Compound, Case, Method, Remark, Principal ¹³⁹La hyperfine value (smallest in size) [MHz], Principal ¹³⁹La hyperfine value (middle in size) [MHz], Principal ¹³⁹La hyperfine value (largest in size) [MHz]
hexagonal La₂O₃, "point defect Oᵢ, charge +1, spin 1/2, about Ci symmetry, nucleus: La with 7 O at 2.28 to 2.73 Å, 2.55 Å from the atom with the most spin, mean of 2 alike", DFT-HSE06, this charge is never the stable one; the isotropic part lacks core polarization, -3.54, -3.69, 58.4